Computed values

formula; space group; method; density of states within about 0.2 eV of the Fermi energy [states/eV per atom]; Voigt–Reuss–Hill shear modulus [GPa]; modulus of elasticity (Hill average) [GPa]; c11 [GPa]; c12 [GPa]; c13 [GPa]
Zr2YN3; P-3m1, trigonal; GGA-PBEsol; 0.265; 159.0; 389.2; 435.7; 120.8; 144.6